At the DFT-r2SCAN level, Te₂SeSO₈ [Cm, #8] (ε_[100] = -1.6%, uniaxial) shows a reciprocal of the direction-averaged inverse hole effective mass of 3.385 m₀, an energy difference ΔE with respect to the unstrained lattice of 1.405 meV/atom and a σ$_{uniaxial}$ (tensile > 0) of -1.496 GPa. According to HSE06+D3, C$_{17}$H$_{22}$B$_{10}$ [P$\bar{1}$] (remark: doubtful) has a reciprocal of the direction-averaged inverse hole effective mass of 5.638 m₀.